First-principles data

MACE-MPA-0 (machine-learned potential) run on Mg2Pt2ZnIn [P-4m2], at 2 GPa finished: V/N = 20 Å^3/atom